{"compound": "fluorite-type Ga2Au", "method": "DFT (PBEsol)", "heat of formation [eV per atom]": -0.25}